r²SCAN+SOC gives Sc4BiSbS2 (space group C2/c) (remark: doubtful: it includes the strain energy of another functional's geometry) a formation energy of -1.47 eV/atom.

DFT (PBEsol) gives Y4InSe3 (space group No. 139) a formation energy of -1.52 eV/atom.

DFT (PBEsol) gives CuAgCr2Sn2Se8 (space group No. 44) (remark: doubtful: it includes the strain energy of another functional's geometry) a formation energy of -0.36 eV/atom.

DFT-LDA predicts that ScCo4Sb2 (space group No. 136) (remark: doubtful: it includes the strain energy of another functional's geometry) has a formation energy of -0.20 eV/atom.

DFT (PBEsol) predicts that MnFe2Pt4Ni4 (space group Immm) has a formation energy of -0.14 eV/atom.

DFT (PBEsol) gives GdPdBi (space group F-43m) a formation energy of -0.97 eV/atom.

PET-OMat-S (machine-learned potential) gives Ir4Rh5 (space group No. 139) a formation energy of -0.02 eV/atom.

SCAN+rVV10 predicts that AgAu2VSe4 (space group No. 111) has a formation energy of -0.28 eV/atom.

DFT (PBEsol) gives Sc2C (space group No. 166) a formation energy of -0.50 eV/atom.

DFT (PBEsol) gives ordered Mg0.5Cd0.5Te0.75Se0.25 (space group No. 5) a formation energy of -0.67 eV/atom.

PET-OMat-S (machine-learned potential) gives Ti4TaCo5 (space group No. 123) a formation energy of -0.35 eV/atom.

PET-OMat-S (machine-learned potential) gives Zr2VSe6 (space group No. 148) (remark: doubtful: it includes the strain energy of another functional's geometry) a formation energy of -1.08 eV/atom.

hybrid DFT (HSE06) gives ordered CdSe0.25S0.25Te0.5 (space group No. 82) a formation energy of -0.65 eV/atom.

DFT (r2SCAN) gives BaInTeO6 (space group No. 149) a formation energy of -1.69 eV/atom.

r²SCAN+D3(BJ) predicts that ordered ZnGa2Se0.5S3.5 (space group No. 6) (remark: doubtful: it includes the strain energy of another functional's geometry) has a formation energy of -0.77 eV/atom.

HSE06+D3(BJ) predicts that ZrW2MoSe5S3 (space group No. 6) (remark: doubtful: it includes the strain energy of another functional's geometry) has a formation energy of -0.86 eV/atom.

DFT (PBEsol) gives ordered Ba0.5Sr0.5Bi2O6 (space group No. 12) a formation energy of -1.46 eV/atom.

TM gives ordered SbSe1.5S0.5 (space group No. 8) (remark: doubtful: it includes the strain energy of another functional's geometry) a formation energy of -0.26 eV/atom.

vdW-DF2 gives MgYIr4 (space group No. 216) a formation energy of -0.65 eV/atom.

hybrid DFT (HSE06) predicts that YRh2GaSi (space group No. 129) (remark: doubtful: it includes the strain energy of another functional's geometry) has a formation energy of -1.18 eV/atom.

OFR2 predicts that TiNiZnIn (space group F-43m) (remark: doubtful: it includes the strain energy of another functional's geometry) has a formation energy of -0.22 eV/atom.

SevenNet-0 (machine-learned potential) predicts that PdPt5AlIn (space group No. 71) has a formation energy of -0.54 eV/atom.

SOGGA predicts that NaMg2AlSe4 (space group No. 121) (remark: doubtful: it includes the strain energy of another functional's geometry) has a formation energy of -1.02 eV/atom.

DFT (r2SCAN) gives TiWO3 (space group No. 12) a formation energy of -2.33 eV/atom.

DFT (PBEsol) gives ordered Ag2HfS2Te0.5Se0.5 (space group No. 8) a formation energy of -0.69 eV/atom.

DFT (r2SCAN) gives a nanosheet of TaPtSe5 (space group No. 63) (1 layer thick) (remark: doubtful: it includes the strain energy of another functional's geometry) a formation energy of -0.59 eV/atom.

PET-MAD-S 1.6 (machine-learned potential) gives LaAuCu2 (space group No. 63) a formation energy of -0.39 eV/atom.

MACE-MPA-0 (machine-learned potential) predicts that Mg3NiIn3Ge2 (space group No. 189) has a formation energy of -0.11 eV/atom.

PET-MAD-S 1.6 (machine-learned potential) predicts that Hf2Zr2SiC2 (space group No. 63) has a formation energy of -0.93 eV/atom.

vdW-DF3-opt2 gives Ta5VMo4 (space group No. 123) (remark: doubtful: it includes the strain energy of another functional's geometry) a formation energy of -0.15 eV/atom.

hybrid DFT (HSE06) gives Ba4As2S (space group No. 227) a formation energy of -1.48 eV/atom.

AM05 predicts that KAgReBr3Cl3 (space group P1) (remark: doubtful: it includes the strain energy of another functional's geometry) has a formation energy of -0.71 eV/atom.